{"formula": "Mg3CoCl8", "sg": "R-3m", "xc": "r2SCAN+U+rVV10", "distance to the next valence band of its spin [eV]": 0.17}
{"formula": "tetragonal CuMg14ZnO16 (copper magnesium zinc oxide)", "sg": "P4/mmm", "xc": "DFT-r2SCAN", "distance to the next valence band of its spin [eV]": 0.62}
{"formula": "Na3La2PuTe6", "sg": "C2/m", "xc": "r2SCAN+rVV10", "distance to the next valence band of its spin [eV]": 0.03}
{"formula": "Tl2SrPaBr8", "sg": "P2/m", "xc": "r2SCAN+rVV10", "distance to the next valence band of its spin [eV]": 1.28, "distance to the valence top of the other spin [eV]": 1.27}